- Cu3FeS4 [I-42m]: PBEsol elastic stiffness coefficient c13 79.19 GPa, elastic stiffness coefficient c33 102.2 GPa, elastic stiffness coefficient c44 27.52 GPa, largest single-site spin moment (m_max) 2.338 Bohr magnetons, VRH Poisson's ratio 0.393, aggregate compressional wave velocity V_P 5.010 km/s
- La2NiTiO6 [R-3]: PBEsol (remark: not the ground state) magnetic moment per atom 0.20 μB/atom
- CTe2 [Pnma]: HSE06+D3 computed direct gap E_g,dir 1.846 eV
- La2PdPtGe2N2 [P-4m2]: PBEsol+DMFT computed band gap 0.00 eV
- Sn3CdO4 [Amm2], on the lattice of Sn3ZnO4: rVV10 computed band gap 0.00 eV
- La5ScAs6 [C2/m]: PBEsol V/N 27.1 A^3/atom
- Ge2STe [Pmc21]: r²SCAN (remark: doubtful: it relaxed to a cell whose proportions differ from the given one's by over 8%) computed direct gap E_g,dir 0.884 eV
- W5Si3 [I4/mcm], pressurized to 12 GPa: HSE06 D(E) averaged from about 0.4 eV below to about 0.4 eV above E_F 0.411 states/eV per atom
- AlMo [C2/m]: r2SCAN+SOC D(E) averaged from about 0.4 eV below to about 0.4 eV above E_F 0.568 states/eV per atom
- HfW2S8 [P-3m1]: r2SCAN+D3(BJ) V/N 25.3 A^3/atom
- Al5InN2As4 [P3m1]: WC V/N 19.2 A^3/atom
- Pb2ZnSSe2 [I4mm]: r²SCAN density ρ 7.200 g/cc, mean nearest-neighbor separation 2.586 Å, length of lattice vector a 4.222 Å, c-axis lattice parameter 17.33 Å, ⟨d⟩ from the Zn site to its 6 NNs 2.796 Å